Crystal, Space group, experiment, Functional, Calculated energy gap [eV]
TaW17TcS35, No. 8, -, HSE06 hybrid DFT, 0.62
NiWO4, P2/c, band gap 2.97 eV (wolframite), HSE06 hybrid DFT, 3.95